First-principles data

crystal & space group & case & theory & remark & net spin moment [μB/atom] \\
\hline
lithium manganese chloride (Li2MnCl4) & I-42m & - & GGA-PBEsol & - & 0.71 \\
intermetallic Hf3Fe & P4/mmm & - & GGA-PBEsol & - & 0.05 \\
intermetallic Fe2Pt3Co2 & C2/m & - & HSE06 hybrid DFT & doubtful: the cell isn't fully relaxed & 1.73 \\
Mg3HfTi2Ag6 & Cmmm & - & HSE06 hybrid DFT & - & 0.31 \\
Al2CoMnPt2Ti2 & C222 & atomic ordering with C222 symmetry & r2SCAN meta-GGA & - & 0.25 \\
intermetallic Ti3MoRu3Co & P4mm & +1% equibiaxial strain in (100) & HSE06 hybrid DFT & - & 0.30 \\
intermetallic Ir3Ni3Cd2 & Pmmm & - & r²SCAN+rVV10 & - & 0.30 \\
calcium manganese chloride (CaMnCl4) & P2/m & - & DFT-LDA & - & 0.83 \\
intermetallic WCo5 & Cmmm & - & GGA-PBEsol & - & 0.62 \\
gadolinium manganese ruthenium germanide (GdMnRuGe2) & I-4m2 & +3% equibiaxial strain in (001) & r2SCAN meta-GGA & - & 0.87 \\
SrBiFeNbO6 & R3 & -2.25% biaxial strain in the (0001) plane, other dimensions held & mBEEF & - & 0.40 \\
intermetallic Pt2NiAgCo8 & P2/m & - & BEEF-vdW & - & 1.25 \\
intermetallic Ni5Ag4 & I4/mmm & at the lattice parameters of Pd5Ag4 & WC & - & 0.32 \\
ZrMn6AlIn3Sn2 & P-6m2 & spins ferromagnetic & r2SCAN meta-GGA & - & 1.20 \\
AgFeClBr3 & P1 & - & r2SCAN meta-GGA & - & 0.00 \\
Re2VS4Te2 & P3m1 & - & r²SCAN+D3(BJ) & - & 0.16 \\
intermetallic FeCu3Ni3 & R3m & - & r2SCAN meta-GGA & - & 0.65 \\
hafnium vanadium sulfide (Hf3VS8) & R-3m & - & r²SCAN+D3(BJ) & doubtful & 0.08 \\
magnesium cobalt gold boride (MgCoAu2B) & P4/mmm & at the lattice parameters of MgCoCu2B & r2SCAN meta-GGA & - & 0.24 \\
intermetallic FeRh4AgGa2 & P4/mmm & - & PBEsol+SOC & - & 0.56 \\
BaCoFeO8P2 & R3 & - & GGA-PBEsol & - & 0.54 \\
titanium indium aluminum oxide (TiIn2AlO6) & R3 & +2% equibiaxial strain in (0001) & LAK & - & 0.09 \\
MnNb2Se6 & C2/m & - & r²SCAN+rVV10 & not the ground state & 0.33 \\
ytterbium europium bismuth oxide (Yb2Eu2Bi2O) & I4/mmm & +1.5% equibiaxial strain in (001) & r2SCAN meta-GGA & 4f moments left out & 2.00 \\
Cu2H3O10RbS2 & C2/m & - & HSE06 hybrid DFT & not the ground state & 0.11 \\
manganese(II) sulfide & P42/mnm & - & r2SCAN meta-GGA & - & 0.00 \\
rubidium manganese vanadium fluoride (RbMnVF6) & P312 & at the lattice parameters of KMnVF6 & HSE06 hybrid DFT & - & 0.78 \\
titanium ruthenium oxide (TiRuO4) & C2/m & - & HSE06 hybrid DFT & - & 0.33 \\
NaPrRuH6 & P4/nmm & - & r2SCAN meta-GGA & - & 0.22 \\
intermetallic TiFe3Al2 & P4/mmm & -2.4% equibiaxial strain in (001) & MN15-L & doubtful & 0.76 \\
intermetallic FeRhPt4 & Amm2 & at the lattice parameters of FeRhNi4 & DFT-LDA & - & 0.56 \\
intermetallic MnReIr8 & P4/m & ++− spin pattern & WC & - & 0.07 \\